Computed values

* Al₈Mo₃ (space group C2/m), V_Al, Al(4i), nearest neighbor Al at 2.68 Å, β = 101°: RPBE + defect scattering theory (remark: not checked against measurements; only the initial slope, as a whole at.% may add far less; may not be converged with the cell's size) residual resistivity in the dilute limit (averaged over directions) 1880 μΩ cm per at.%
* molybdenum (space group Im3̄m), Pb_Mo: RPBE + defect scattering theory residual resistivity in the dilute limit 7.09 μΩ cm per at.%
* trimolybdenum silicide (space group Pm3̄n), W_Mo: LAK + defect scattering theory (remark: not checked against measurements; spin-orbit coupling would change it) residual resistivity in the dilute limit 0.168 μΩ cm per at.%
* cobalt disilicide (space group Fm3̄m), off-center Ta_Co: RPBE + defect scattering theory (remark: not checked against measurements) residual resistivity in the dilute limit 18.4 μΩ cm per at.%
* dihafnium silicide (space group I4/mcm), Si_Hf: PBEsol + defect scattering theory (remark: not checked against measurements) residual resistivity in the dilute limit (averaged over directions) 25.4 μΩ cm per at.%
* titanium disilicide (space group Cmcm), Ge_Si, 4c Si position, closest atom Si at 2.51 Å: RPBE + defect scattering theory (remark: not checked against measurements) residual resistivity in the dilute limit (averaged over directions) 0.510 μΩ cm per at.%
* iridium (space group Fm3̄m), V_Ir: RPBE + defect scattering theory residual resistivity in the dilute limit 4.40 μΩ cm per at.%
* Al (space group Fm-3m), Pt on Al's site: r2SCAN + defect scattering theory residual resistivity in the dilute limit 3.20 μΩ cm per at.%